DFT results

Fe12SrO19 in P63/mmc / r²SCAN+U / G 75 GPa / Young's modulus 198 GPa; vs measured: Young's modulus 180 GPa (ceramic, 296 K)
InTl2Rb2 in P1 / r²SCAN+rVV10 / G 8.2 GPa / Young's modulus 21.2 GPa
ZrLiAs2 in P4/nmm / r2SCAN meta-GGA / G 57 GPa / Young's modulus 140 GPa
BeB2Te4 in I-4, nonmagnetic calculation / r2SCAN meta-GGA / G 45 GPa / Young's modulus 107 GPa
Bi3EuCaLi5 in I4mm / r²SCAN+rVV10 / G 26 GPa / Young's modulus 62 GPa
IrOs4 in R3m / r2SCAN meta-GGA / G 267 GPa / Young's modulus 661 GPa
LiAg3S2 in Ibam / r²SCAN+rVV10 / G 6 GPa / Young's modulus 17 GPa
titanite-type CaSi2O5 in C2/c / r2SCAN meta-GGA / G 77 GPa / Young's modulus 202 GPa
VTi2BN2 in Cmcm, nonmagnetic calculation / DFT (PBE) / G 191 GPa / Young's modulus 464 GPa
cubic Laves phase Al2La / r2SCAN meta-GGA / G 48.4 GPa / Young's modulus 118 GPa
Zr2BaN3I in P4/nmm / r²SCAN+rVV10 / G 43 GPa / Young's modulus 103 GPa
Ir2NiHf in P4/mmm / r2SCAN meta-GGA / G 139 GPa / Young's modulus 354 GPa
Ta3C2 in P63/mmc / r2SCAN meta-GGA / G 176 GPa / Young's modulus 439 GPa
Rh2YGe2 in I4/mmm / r2SCAN meta-GGA / G 72 GPa / Young's modulus 184 GPa
Ni2O(PO4) in I41/amd / DFT (PBE) / G 65 GPa / Young's modulus 171 GPa
ZnCuYSi2 in I-4m2 / DFT (PBE) / G 48 GPa / Young's modulus 125 GPa
MgAl2O6Te in R-3 / r²SCAN+rVV10 / G 42 GPa / Young's modulus 106 GPa
CsCl-type ZnAg / r2SCAN meta-GGA / G 26 GPa / Young's modulus 73 GPa
B2 PtSc / DFT (PBE) / G 41 GPa / Young's modulus 112 GPa
MnCr in Fd-3m / r2SCAN meta-GGA / G 52.8 GPa / Young's modulus 132 GPa
Co2RbTeO6 in C2 / r²SCAN+rVV10 / G 30 GPa / Young's modulus 79 GPa
spinel GeSi2N4 / DFT (PBE) / G 211 GPa / Young's modulus 499 GPa
UNCl3 in Cmcm / r²SCAN+rVV10 / G 21 GPa / Young's modulus 54 GPa
NiSbS in P213 / r2SCAN meta-GGA / G 57 GPa / Young's modulus 143 GPa